formula & case & functional & remark & +1/0 trap level above the In$_{0.5}$Ga$_{0.5}$As valence band edge [eV] \\
\hline
regular As-As bond with added NH near the interface of Al2O3 on As-terminated In0.5Ga0.5As(001) & 1.2 Å into the In$_{0.5}$Ga$_{0.5}$As from its upper (001) interface with Al$_2$O$_3$, arsenic-terminated (interface 1) & HSE06 & one site in one model; a lower structure may be missing; includes a wider rearrangement of the stack; this method missed its lab check & 0.02 \\